First-principles data

At the HSE level, Rb2Ba4Ti2O9 (I4/m) shows a computed band gap of 4.76 eV.